formula	space group	case	theory	unrelaxed E$_{sep}$ (opening δ = 0.25 Å) [J/m^2]	unrelaxed E$_{sep}$ (opening δ = 0.45 Å) [J/m^2]	unrelaxed E$_{sep}$ (opening δ = 0.65 Å) [J/m^2]	unrelaxed E$_{sep}$ (opening δ = 0.9 Å) [J/m^2]	unrelaxed E$_{sep}$ (opening δ = 1.4 Å) [J/m^2]	unrelaxed E$_{sep}$ (opening δ = 2.2 Å) [J/m^2]
Ir	Fm-3m	cleavage through a sheet of Re on Ir sites in the (111) plane, 3.91 Re per nm² or 1 per 4 primitive cells of the plane, neutral cell, cut between atomic planes 2.22 Å apart	r²SCAN	0.593	1.452	2.321	3.244	4.432	5.166